## Al₅Si (No. 65)
r2SCAN meta-GGA results
Al–Al nearest-neighbor distance: 2.78 angstrom
shortest Al–Si bond length: 2.79 angstrom

## La2MgIr3P4 (P-4m2)
r2SCAN meta-GGA results
shortest Ir–P bond length: 2.36 angstrom
shortest Mg–P bond length: 2.55 angstrom
shortest La–P bond length: 3.15 angstrom

## Ni₂Ti (No. 139)
r2SCAN meta-GGA results
shortest Ti–Ni bond length: 2.51 angstrom

## EuRu4Sb12 (Im-3)
r2SCAN meta-GGA results
shortest Ru–Sb bond length: 2.63 angstrom
shortest Eu–Sb bond length: 3.52 angstrom